Simulation summary

We ran hybrid DFT (HSE06) on a Si vacancy near the interface of SiO2 on the polar faces of 4H-SiC (5.8 Å into the 4H-SiC from interface 1, the Si face, (0001), of 4H-SiC against SiO2, at a site bonded to 4 C) (remark: one site in one model; shallow levels aren't counted; the defect moves or rebonds away from this site) and found that its favoured charge state with the Fermi energy at the 4H-SiC VBM is 2 e and its stable charge state for E_F at the 4H-SiC conduction band minimum is -2 e.